Calculated properties

[r²SCAN+rVV10] ScSiTe3 [#148]: net magnetic moment = 0.0 μB per atom
[r2SCAN] YReOs [P3m1]: net magnetic moment = 0.0 μB per atom
[r2SCAN] potassium hexafluoroplatinate(IV) [#164]: net magnetic moment = 0.0 μB per atom
[r2SCAN] Li2O2Zn [#9]: net magnetic moment = 0.0 μB per atom
[r2SCAN] Al2F7K [#139]: net magnetic moment = 0.0 μB per atom
[HSE06] F8NbTi [#65]: net magnetic moment = 0.0 μB per atom
[r2SCAN] LiSc(SO4)2 [P42/m]: net magnetic moment = 0.0 μB per atom
[r2SCAN] CrKSe [#63]: net magnetic moment = 0.0 μB per atom
[r2SCAN] GdNb3WC5 [R3m]: net magnetic moment = 0.7 μB per atom
[r2SCAN] MnNi2Sc [#225]: net magnetic moment = 1.3 μB per atom
[PBEsol] CoO5PV [#15]: net magnetic moment = 0.1 μB per atom
[r²SCAN+rVV10] K2LiVS4 [Fddd]: net magnetic moment = 0.0 μB per atom
[r2SCAN] Be3Co2Ni2Si [#166]: net magnetic moment = 0.0 μB per atom
[r²SCAN+rVV10] strontium diselenite [#2]: net magnetic moment = 0.0 μB per atom
[r²SCAN+rVV10] F2O3Pb2V [#107]: net magnetic moment = 0.0 μB per atom
[r²SCAN+rVV10] BiCsS2 [#15]: net magnetic moment = 0.0 μB per atom